Compound  Symmetry  Case  expt.  Theory  Remark  Result
CaSn2S5  #59  -  -  r2SCAN+rVV10  -  mean electron effective mass 0.32 electron masses
Fe5Si  #164  Al_Si, site fraction 1/6  -  DFT-PBEsol  -  lattice constant a 3.937 Å; lattice constant c 4.823 Å; mean distance from the doped site to its 8 nearest neighbours 2.454 Å; change in volume per atom 0.802 %
ZrNb3V8  #156  Ta_V (site 2 of 4), site fraction 1/24  -  DFT (LDA)  doubtful: it includes the strain energy of another functional's geometry  substitution energy 0.2 eV
Al3AsSb2  #186  (10-10) slab, film 3.7 angstroms in thickness  -  MGGAC  -  ionization potential 5.8 eV
Ti2AlO5  #63  (001) slab, film 4.8 angstroms in thickness  -  optPBE-vdW  -  work function 3.8 eV
Ni2CuSn4  #166  (10-11) slab, film 3.6 angstroms in thickness  -  HISS  -  calculated band gap 0.0 eV
A15 V3Ge  -  Sn_Ge, site fraction 1/8  -  r2SCAN+SOC  -  density of states within about 0.4 eV of the Fermi level 1.158 states/eV per atom
Ag4SnSe5  -  (001)-oriented film, t ≈ 8 Å, outermost Sn atoms replaced with Pb  -  DFT (LDA)  -  work function 4.9 eV
AgAlS2  #33  (100) slab, film 13.2 angstroms in thickness  -  DFT-HSE06  -  mean distance to the nearest neighbour 2.289 Å; distance between the film's outermost nuclei 11.76 Å; shortest distance between two atoms 2.167 Å
Cu3AgZn2Sn2S8  #1  -  -  DFT-r2SCAN  -  formation energy -0.5 eV per atom
Au3Ag2In2  #2  (001) slab, film 6.6 angstroms in thickness  -  DFT-r2SCAN  -  work function 3.9 eV
TaCo2  #227  Pd_Ta, site fraction 1/8  -  DFT-HSE06  doubtful: the cell isn't fully relaxed  density of states within about 0.4 eV of the Fermi level 0.442 states/eV per atom; spin polarisation near the Fermi level 16.48 %; net spin moment of the cell 34.22 μB; largest spin moment on one atom 2.261 μB
ScPtNiGa  #187  (11-20) slab, film 6.2 angstroms in thickness  -  BEEF-vdW  -  density of states within about 0.2 eV of the Fermi level 0.735 states/eV per atom
WV2IrO8  #44  -  -  MACE-MPA-0 (machine-learned potential)  doubtful: it relaxed to a cell whose proportions differ from the given one's by over 8%  shear modulus (Hill average) 71.70 GPa; Young's modulus (Hill average) 190.0 GPa; Poisson's ratio (Hill average) 0.325; longitudinal speed of sound in a polycrystal 6.063 km/s; transverse speed of sound in a polycrystal 3.088 km/s; elastic Debye temperature 461.1 K
Ca3Mg4Sc  #123  Ba_Ca (next to 5 Ca, 8 Mg and 1 Sc), site fraction 1/12  -  DFT-PBEsol  -  lattice constant a 3.753 Å; lattice constant c 16.27 Å; mean distance from the doped site to its 14 nearest neighbours 3.693 Å; change in volume per atom 1.854 %
Hf5In2  #12  (100) slab, film 12.6 angstroms in thickness  -  DFT-PBEsol  -  mean distance to the nearest neighbour 2.989 Å; distance between the film's outermost nuclei 11.28 Å; shortest distance between two atoms 2.915 Å
Cs2UBr6  #225  (111) slab, film 12.7 angstroms in thickness  -  DFT-PBEsol  -  largest spin moment on one atom 2.086 μB
SrFeB  #129  (100) slab, film 5.5 angstroms in thickness  -  HSEsol  -  calculated band gap 0.0 eV
Heusler GdCu2In  -  (110) slab, film 7.0 angstroms in thickness  -  DFT-PBEsol  -  net magnetic moment 1.8 μB per atom
TaPt8  #139  (110) slab, film 11.8 angstroms in thickness  -  DFT-r2SCAN  -  mean distance to the nearest neighbour 2.706 Å; distance between the film's outermost nuclei 9.816 Å; shortest distance between two atoms 2.664 Å
Na2AuCoO4  #38  -  -  DFT-r2SCAN  not the ground state  largest spin moment on one atom 1.623 μB
InP  #136  -  InP (F-43m): band gap = 1.35 eV (300 K)  BLYP  -  calculated band gap 0.7 eV
V5Mo  #12  (110) slab, film 11.0 angstroms in thickness  -  DFT-HSE06  doubtful: it includes the strain energy of another functional's geometry  surface energy 3.0 J/m²
Fe5O8  -  (110)-oriented film, t ≈ 10 Å, outermost O atoms replaced with Se  -  DFT-PBEsol  -  density of states within about 0.2 eV of the Fermi level 0.706 states/eV per atom; spin polarisation near the Fermi level -94.69 %; largest spin moment on one atom 3.492 μB
ZnSe  #59  (010) slab, film 18.4 angstroms in thickness  ZnSe (F-43m): ionisation energy = 6.76 eV  DFT-HSE06  -  ionization potential 6.2 eV
FePtCu2  #119  (100) slab, film 7.4 angstroms in thickness  -  vdW-DF-C09  -  work function 4.8 eV
BaCaBi  P4/nmm  -  -  DFT-PBEsol  -  bulk modulus 27 GPa
α-SrSiO3  -  S_O (site 4 of 5), site fraction 1/18  -  MACE-MPA-0 (machine-learned potential)  -  substitution energy 3.5 eV
BaAgBiSe3  #11  Sb_Bi, site fraction 1/4  -  B1WC  -  calculated widest gap near the Fermi level 1.557 eV; calculated gap between filled and empty levels 1.557 eV
Sc2Pd4Zn3  #12  -  -  DFT-r2SCAN  -  volume 16 Å³ per atom
CdAl4Sb4S  #160  (11-20) slab, film 8.7 angstroms in thickness  -  DFT-HSE06  -  mean distance to the nearest neighbour 2.558 Å; distance between the film's outermost nuclei 7.179 Å; shortest distance between two atoms 2.200 Å
Sr2PdAg  P4/mmm  -  -  DFT-PBEsol  -  elastic constant C13 28.40 GPa; elastic constant C33 60.74 GPa; elastic constant C44 19.54 GPa; Poisson's ratio (Hill average) 0.298; longitudinal speed of sound in a polycrystal 3.261 km/s; transverse speed of sound in a polycrystal 1.749 km/s